Computed values

## initially clean Ru(0001) after adsorption of 11.9 N atoms per nm², 0.76 nm^2 surface supercell
r²SCAN+rVV10 results
remark: a rebuilt layer, which a real surface needn't reach; from a provisional projection
average N–Ru ICOHP of added N bonded to 3 Ru: -5.02 eV
mean N-Ru bond order (ICOBI) for added N bonded to 3 Ru: 0.75